First-principles data

Compound  System  Method  Remark  Distance from the added H to the nearest Sc after relaxation [Å]  Distance from the added H to the nearest N after relaxation [Å]  Distance from the added H to the nearest Al after relaxation [Å]
(0001)-oriented wurtzite Al$_{0.67}$Sc$_{0.33}$N between short-circuited titanium-terminated TiN(111) electrodes  8 cation planes thick, ordered alloy with zigzag chains of the rarer cation, rock-salt TiN strained to fit the film, abrupt single-domain model, polarized from bottom to top, with one added H atom in the layer of cation plane 2 from the bottom, one per 55 Å², neutral cell  r²SCAN+rVV10  not checked against measurements; the electrode is strained by up to 5.6%  2.64  1.03  2.06